First-principles data

Calculations on CaGa₄O₇ (#15) (+1.6% axial strain in the [100] direction) with r2SCAN meta-GGA yield an electron effective mass m* of 0.37 mₑ.

With HSE06+D3, we obtain for C₁₀H₄O₂S₄ (#2) (remark: doubtful) an electron effective mass m* of 2.73 mₑ.

Calculations on MgSc₂SiO₆ (#148) with optB88-vdW yield an electron effective mass m* of 1.85 mₑ.

With LDA+U, we obtain for Cs₃VO₄ (#44) (cell parameters taken from Cs₃TaO₄) an electron effective mass m* of 0.60 mₑ.